Simulation summary

1. amorphous In-Ga-Zn oxide (In:Ga:Zn = 10:1:1), O atom (bonded to 3 In; 3.06 Å from the defect) at interstitial H (charge -1; as a hydroxyl; nearest metals In at 2.7 Å, In at 2.8 Å, In at 2.8 Å, In at 3.0 Å and In at 3.0 Å): HSE06 on r²SCAN geometries (remark: such values missed their lab check; a learned potential made the glass; metals trap two of the electrons, and in HSE06 such forms are almost never as stable as charge +1; includes a lasting rearrangement of the glass) ¹⁷O quadrupolar coupling constant C_Q 5.20 MHz
2. β-Si3N4(0001) with 6.0 NH2/nm² and 6.0 NH/nm², band of the wag of NH2 bonded to Hf and Si (mixed with the rock of NH2 bonded to Si; twist of NH2 bonded to Hf and Si; the higher in wavenumber of 2 such; one mode per cell) at the reacting site after the step N-HfCl(NH2)2* + NH3 → N-Hf(NH2)3* + HCl (earlier: HfCl4 binds at N-H and loses Cl as HCl, then NH3 replaces the grafted group's Cl with NH2, releasing HCl (twice)), slab model with a cell area of 1.5 nm²: DFT-PBEsol (remark: not checked against measurements; the product may have lower forms; rough, from few k-points) in-plane IR intensity per cell (x + y) 270 km/mol
3. indium adatom on tungsten (100): transition-state theory on PBEsol with r²SCAN+rVV10's prefactor (remark: the same calculation in r2SCAN+rVV10 missed its lab check on barriers) k_hop,2 per path, second-easiest direction (T = 25 °C) 7.1e-08 s⁻¹, k_hop,2 per path, second-easiest direction (T = 100 °C) 0.00066 s⁻¹, k_hop,2 per path, second-easiest direction (T = 250 °C) 22 s⁻¹, k_hop,2 per path, second-easiest direction (T = 400 °C) 7000 s⁻¹
4. gas-phase ion-pair formation e⁻ + Ti(OMe)4(AsH3) → Ti(OMe)3(AsH3)⁺ + OCH3⁻ + e⁻: B2GP-PLYP-D3(BJ)//ωB97X-D3(BJ) (remark: not checked against measurements) thermochemical threshold at 0 K 7.64 eV
5. amorphous Ga2O3, O atom (bonded to 3 Ga; 2.83 Å from the defect) at an O vacancy holding one H (charge -1; as H on metal; the missing O was bonded to 3 Ga; nearest metals Ga at 2.0 Å, Ga at 2.0 Å, Ga at 2.6 Å, Ga at 2.7 Å and Ga at 3.0 Å): DFT (r2SCAN) (remark: such values missed their lab check; a learned potential made the glass; metals trap two of the electrons) ¹⁷O quadrupolar coupling constant C_Q 5.04 MHz, electric field gradient asymmetry parameter 0.21
6. freestanding (100)-oriented film of rocksalt MgO (Fm-3m, 7 cation layers thick), 3×3 cell, bare, 1 Sr_Mg per 79 Å² cell, dopants in the middle layers: r²SCAN+rVV10 (remark: not checked against measurements) dopant-induced mean bond-vector change of cation layer 1 (counted from each surface and averaged over both faces) 0.01 Å, dopant-induced mean bond-vector change of cation layer 2 (counted from each surface and averaged over both faces) 0.02 Å, dopant-induced mean bond-vector change of cation layer 3 (counted from each surface and averaged over both faces) 0.05 Å, dopant-induced mean bond-vector change of cation layer 4 (counted from each surface and averaged over both faces) 0.09 Å
7. adsorbate-free MgO(100), ordered monolayer of the amine C10H6F17N (R-NH2 → RNH2*, R = 1H,1H,2H,2H-perfluorodecyl), grafting density 2.84 molecules/nm², 1 per simulation cell: optB88-vdW on rev-vdW-DF2 geometries (remark: this kind of calculation missed its lab check; such changes were mostly too negative) ΔWF upon coating (vacuum-level offset, band bending not included) -0.53 eV
8. hydroxylated (0001) surface of hexagonal La2O3 with 10.0 OH groups per square nanometer, band of the antisymmetric C-H stretch of CH3 bonded to Si (6 modes per cell) at the reacting site after the step O-H* + SiMe3(NMe2) → O-SiMe3* + HNMe2, slab model with a cell area of 1.2 nm²: r²SCAN+rVV10 (remark: such values missed their lab check in r2SCAN+rVV10; one of several forms of this termination; the product may have lower forms) harmonic freq. (intensity-weighted avg.) 3078 cm⁻¹, Morse estimate of the anharmonic vibrational wave number 2950 cm⁻¹, harmonic vibrational frequency upon H-to-D isotopic substitution 2276 cm⁻¹
9. amorphous SiO2 with 4.1 OH per nm², band of the bend of CH bonded to two C and Hf (the 2nd highest in wavenumber of 6 such; one mode per cell) at the reacting site before the step O-H* + (O)2Hf(C5H5)(NMe2)* → (O)3Hf(C5H5)* + HNMe2 (earlier: HfCp(NMe2)3 binds at O-H and loses NMe2 as HNMe2, then the grafted group loses NMe2 as HNMe2 to another O-H), 1.5 nm² cell: rev-vdW-DF2 (remark: such values missed their lab check in r2SCAN+rVV10; one small patch, and a learned potential made the glass) vibrational frequency in the harmonic approximation 1244 cm⁻¹
10. zinc blende SiGe (space group F-43m, no. 216), silver-on-silicon substitution (Ag_Si), ordered compound, not a random alloy, M_tot(q = +1) = 2 μB, M_tot(q = 0) = 1 μB: hybrid DFT (HSE06) (remark: the spin is unsure; such values missed their lab check) spectral width of the emission at T = 0 K (e⁻ capture, initial q = +1) 0.06 eV, full width at half maximum of the emission band at 0 K for hole capture at charge 0 0.06 eV
11. otherwise clean GaP(110) surface, reaction C2H5* + H* → C2H6(g) (recombinative desorption) at two top atoms that face each other across a trough (Ga-C2H5 and P-H), computational cell spanning 1.25 nm^2: r²SCAN+rVV10 saddle-point distance R(C···H) of the bond formed in the reaction 1.49 Å, TS bond length of the scissile Ga-C bond 2.19 Å, TS bond length of the scissile P-H bond 1.72 Å, lower limit on ν_i of the TS imaginary mode 1256 cm⁻¹
12. orthorhombic (Pca2_1) Hf0.5Zr0.5O2(001) ferroelectric capacitor with Ti-terminated TiN(111) electrodes at zero bias, 8 cation planes thick, ordered alloy, rock-salt TiN strained to fit the film, abrupt single-domain model, polarization counted from cubic fluorite, with Sc in place of all the outermost cations and 1/2 O removed for each outermost cation at its top interface, polarized toward the top interface: TASK on r²SCAN+rVV10 geometries (remark: not checked against measurements; the film became distorted at an interface) out-of-plane internal field E_int in the film (positive if parallel to the polarization) -3.5 MV/cm